Compound	Symmetry	Case	Method	Wavenumber of the lowest-lying optical phonon at the Brillouin zone centre (negative if imaginary) [cm-1]
ordered YSc0.5In0.5N2	P4/mmm	(001) in-plane biaxial strain of -1%	GGA-PBEsol	-202.4